DFT (PBEsol) run on tetragonal Ba2ZrS2Te2 [I4/mmm, #139] finished: single-crystal elastic constant C44 = 11.80 GPa, Poisson's ratio from the Hill-averaged bulk and shear moduli = 0.293, polycrystalline P-wave velocity = 3.911 km s⁻¹, transverse sound velocity vt of the polycrystalline aggregate = 2.115 km s⁻¹, Debye temperature from elastic constants = 225.2 K